Compound & Symmetry & Theory & Remark & Alloy formation enthalpy from the Fm-3m parent compounds MgS and BaS [meV atom⁻¹] \\
\hline
BaMgS2 & P4/mmm & DFT (r2SCAN) & doubtful: it includes the strain energy of another functional's geometry & 394.8 \\